With r2SCAN+rVV10 with HSE06 band edges, we obtain for a Si_Cl center in Tb2SiCl2 (#164) (remark: further charges may be stable; 4f levels left out) a charge-state transition level (+2/+3) referenced to the VBM of 0.11 eV, a charge-state transition level (+2/+3) under the CBM of 0.08 eV, a charge-state transition level (+1/+2) referenced to the VBM of 0.15 eV, a charge-state transition level (+1/+2) under the CBM of 0.03 eV, a charge-state transition level (0/+1) referenced to the VBM of 0.18 eV and a donor ionization energy (0/+1) of 0.01 eV.
Calculations on Sc2AuC (#194) with r2SCAN yield an electric field gradient V_zz at Au of 3.29 ×10²¹ V/m² and an electric field gradient asymmetry η at the gold nucleus of 0.00.
With r2SCAN, we obtain for calcite CaCO3 (#167) (for T = 300 K) a median mean free path (MFP) of heat-conducting phonons of 5.4 nm and a median phonon lifetime (heat-carrying modes) of 1.8 ps.
With r2SCAN, we obtain for Ni8RuS8 (#225) a Curie point of 40 K, a MFA critical temperature T_c of 49 K, a Weiss constant θ of 49 K, a stiffness constant D in the magnon dispersion E = Dq² of 506 meV Å² and an exchange stiffness constant A_ex of 1.8 pJ/m.
With r2SCAN, we obtain for Ir-193 Moessbauer spectrometry of Ti2Nb2Ir (#139) a QS(Ir) of -3.77 mm/s, an electric field gradient V_zz at Ir of -24.4 ×10²¹ V/m² and an electric field gradient asymmetry η at the iridium nucleus of 0.00.
With r2SCAN + SOC, we obtain for GdZnSbO (#129) a Gd orbital magnetic moment (spin quantization axis along c) of 0.023 μ_B and a gadolinium orbital moment m_orb for S ∥ a of 0.021 μ_B.
Calculations on KNiP3O9 (#146) with r2SCAN+U yield a one-dimensional rms displacement of K atoms at 298 K of 0.135 angstrom, a one-dimensional rms displacement of Ni atoms at 298 K of 0.077 angstrom, a one-dimensional rms displacement of P atoms at 298 K of 0.080 angstrom and a one-dimensional rms displacement of O atoms at 298 K of 0.101 angstrom.
Calculations on free holes in sulphotsumoite (Bi3Te2S) with r2SCAN + SOC (remark: The undoped crystal's own electrons and holes change the coefficient by 10 μV/K or more up to 10¹⁹ per cm³ at 300 K, up to 10²⁰ at 600 K and up to 10²⁰ at 900 K, and the second set's often at heavier doping and lower temperature too. Those values hang on the gap, and on giving electrons and holes the same relaxation time. r2SCAN usually makes a gap too narrow. HSE06 gives these bands a gap of 0.04 eV) yield a maximum power factor divided by relaxation time at room temperature of 7.8 ×10¹⁰ W/(m K² s), a maximum power factor divided by relaxation time at 600 K of 5.9 ×10¹⁰ W/(m K² s) and a maximum power factor divided by relaxation time at 900 K of 4.7 ×10¹⁰ W/(m K² s).